DFT results

According to AM05, Pt incorporated on the Ru sublattice (Pt_Ru) in orthorhombic ruthenium diboride (sublattice concentration 1/8) has a DOS within ~0.4 eV of EF of 0.336 states/eV per atom.

According to DFT (PBEsol), ScTiN in Pnma has a DOS within ~0.4 eV of EF of 0.784 states/eV per atom.

At the DFT (PBEsol) level, Al substituting for Si in TiNi2Si2 in I4/mmm (10% Al) shows a DOS within ~0.4 eV of EF of 0.704 states/eV per atom.

According to r2SCAN meta-GGA, a neutral N vacancy in ZrMo2N3 in P63/mcm (36-atom cell) has a DOS within ~0.4 eV of EF of 0.455 states/eV per atom.

According to DFT (PBEsol), neutral H at an interstitial site (H_i) in Y5Ge3 in Fmmm, orthorhombic (supercell of 32 atoms) has a DOS within ~0.4 eV of EF of 0.980 states/eV per atom.

According to optB88-vdW, LuPd2Si2 in I4/mmm, tetragonal has a DOS within ~0.4 eV of EF of 0.484 states/eV per atom.

At the vdW-DF2 level, LaScZn4 in F-43m shows a DOS within ~0.4 eV of EF of 0.703 states/eV per atom.

According to mTASK, Hg substituting for Al in Ca4Zn2Al in R-3m (1 in 4) has a DOS within ~0.4 eV of EF of 0.533 states/eV per atom.

At the OFR2 level, CaYPd5Ge2 in P4/mmm, tetragonal shows a DOS within ~0.4 eV of EF of 0.483 states/eV per atom.

At the HSE03 level, vanadium incorporated on the Cr sublattice in CrMnAl in I4mm, tetragonal (sublattice concentration 1/9) shows a DOS within ~0.4 eV of EF of 0.460 states/eV per atom.

At the DFT (PBEsol) level, Zr4Ta2NiGe2 in Amm2, orthorhombic shows a DOS within ~0.4 eV of EF of 0.736 states/eV per atom and a ΔE_mix vs. P-62m Zr6NiGe2 and P-62m Ta6NiGe2 of 72 meV atom⁻¹.

At the r2SCAN meta-GGA level, NbMo3Al4 in I4mm shows a DOS within ~0.4 eV of EF of 0.608 states/eV per atom, a shear modulus (VRH average) of 82.15 GPa, a Young's modulus E in the Hill approximation of 211.8 GPa, a ΔE_mix vs. P4/nmm MoAl and P4/nmm NbAl of 11.32 meV atom⁻¹, a polycrystalline Poisson's ratio ν (Hill average) of 0.289 and a speed of sound (longitudinal, polycrystalline) of 6.549 km s⁻¹.

According to HISS, Co2Ni2GeSi3 in Pm has a DOS within ~0.4 eV of EF of 0.177 states/eV per atom.

According to HSE06 hybrid DFT, a neutral vacancy on the Ge sublattice (V_Ge) (site 6 of 6) in SnSi6CGe6 in P1, triclinic (supercell of 28 atoms) has a DOS within ~0.4 eV of EF of 0.152 states/eV per atom.

According to r2SCAN+SOC, La5In2As in I4/mcm has a DOS within ~0.4 eV of EF of 0.889 states/eV per atom.

According to MS0, a neutral vacancy on the Zr sublattice (V_Zr) in HfZrAsP in R3m, rhombohedral (supercell of 28 atoms) has a DOS within ~0.4 eV of EF of 0.310 states/eV per atom.